Formula; System; Method; Remark; ⁶⁷Zn quadrupole coupling constant (C_Q) [MHz]
amorphous Ga-Zn oxide (Ga:Zn = 1:5); Zn atom (bonded to 4 O at 1.92 to 2.05 Å) (the higher in coupling of 2 such), defect-free, quenched sample 6; LAK on r2SCAN geometries; "such values missed their lab check; a learned potential made the glass"; 20.2